{"compound": "rock-salt aluminium phosphide", "space_group": "Fm-3m", "method": "SevenNet-l3i5 (machine-learned potential)", "incompressibility [GPa]": 102, "experimental value": "AlP (F-43m): bulk modulus = 95 GPa"}
{"compound": "NbWMoSi6", "space_group": "Imm2", "method": "MACE-MPA-0 (machine-learned potential)", "incompressibility [GPa]": 237}
{"compound": "Ta2MoO8", "space_group": "Cmmm", "method": "PET-OMAD-S (machine-learned potential)", "incompressibility [GPa]": 221}
{"compound": "Cu2GaBTe4", "space_group": "I-4", "method": "PET-OMAD-S (machine-learned potential)", "incompressibility [GPa]": 64}
{"compound": "NaSb2", "space_group": "Fd-3m", "system": "lattice parameters set to NaBi2 values", "method": "r2SCAN", "incompressibility [GPa]": 22}
{"compound": "half-Heusler HfPtGe", "space_group": "F-43m", "method": "PET-OMat-S+D3(BJ) (machine-learned potential)", "incompressibility [GPa]": 170}
{"compound": "lead titanium oxide (PbTiO3)", "space_group": "Pm-3m", "system": "lattice parameters set to PbZrO3 values", "method": "PBEsol", "incompressibility [GPa]": 86, "experimental value": "unstrained PbTiO3 (P4mm): bulk modulus = 81.56 GPa"}
{"compound": "LiAg2Cd", "space_group": "Fm-3m", "method": "PBEsol", "incompressibility [GPa]": 74}
{"compound": "Al3Mn", "space_group": "Pm-3m", "method": "SevenNet-0 (machine-learned potential)", "incompressibility [GPa]": 86}
{"compound": "Mg6Zn2PN", "space_group": "P4/mmm", "system": "lattice parameters set to Mg6Zn2BN values", "method": "PET-OMat-S (machine-learned potential)", "incompressibility [GPa]": 85}
{"compound": "Sc2InN3", "space_group": "Immm", "method": "SevenNet-0+D3(BJ) (machine-learned potential)", "incompressibility [GPa]": 190}
{"compound": "Sr3VMnO8", "space_group": "R3m", "method": "PET-OMat-S (machine-learned potential)", "incompressibility [GPa]": 77}
{"compound": "NbVSe5", "space_group": "Pmn2_1", "method": "PET-OMAD-S (machine-learned potential)", "remark": "doubtful: it relaxed to a cell whose proportions differ from the given one's by over 8%", "incompressibility [GPa]": 20}
{"compound": "InGa2Al3P6", "space_group": "P31m", "method": "PBE", "incompressibility [GPa]": 77}
{"compound": "Be5ZnO6", "space_group": "Cm", "method": "MACE-MPA-0 (machine-learned potential)", "incompressibility [GPa]": 175}
{"compound": "W2MoReS8", "space_group": "Pmm2", "method": "GFN1-xTB (tight binding)", "remark": "doubtful: it relaxed to a cell whose proportions differ from the given one's by over 8%", "incompressibility [GPa]": 55}
{"compound": "InGaS2", "space_group": "P6_3mc", "method": "PBE+D3(BJ)", "incompressibility [GPa]": 31}
{"compound": "Pt2InSb", "space_group": "Pmn2_1", "method": "PET-OMAD-S (machine-learned potential)", "incompressibility [GPa]": 133}
{"compound": "TiVSi2", "space_group": "R-3m", "method": "PET-MAD-S 1.6 (machine-learned potential)", "incompressibility [GPa]": 127}
{"compound": "B2 MgAu", "method": "PBE", "incompressibility [GPa]": 82}
{"compound": "Ca6SnBiN2", "space_group": "Fm-3m", "method": "LDA", "incompressibility [GPa]": 61}
{"compound": "K3Co2Cl7", "space_group": "I4/mmm", "method": "PET-OMat-S (machine-learned potential)", "incompressibility [GPa]": 26}
{"compound": "SnN", "space_group": "Fm-3m", "method": "r2SCAN", "incompressibility [GPa]": 148}
{"compound": "B2 RhIn", "method": "PBEsol", "incompressibility [GPa]": 175}